DFT (r2SCAN) gives the H_i^{0} defect in rhombohedral In [R-3m] (cell size N_atoms = 27) a max. displacement of host atoms of 0.452 angstrom.
DFT (PBE) predicts that the V_O^{0} defect (site 2 of 3) in monoclinic In2Ge2O7 (cell size N_atoms = 33) has a mean radial displacement of the defect's first coordination shell (positive outward) of -0.403 angstrom and a max. displacement of host atoms of 0.404 angstrom.
HSE03 gives a freestanding sheet of BiSb3O4Br4 (remark: doubtful) a VBM depth below vacuum of 7.12 eV.
DFT-LDA predicts that a freestanding sheet of rhombohedral GeTiO3 [R-3] (1-layer-thick film) has a VBM depth below vacuum of 5.80 eV.